DFT results

According to hybrid DFT (HSE06), a (100) film of V2Al3 (about 9 Å thick ({310} on the underlying cubic axes)) has a density of states within about 0.2 eV of the Fermi level of 0.478 states/eV per atom.

According to DFT (r2SCAN), an Ag-for-Hf substitution in tetragonal HfNi2Si2 (#139) (sublattice concentration 1/5) has a substitution energy of 3.76 eV.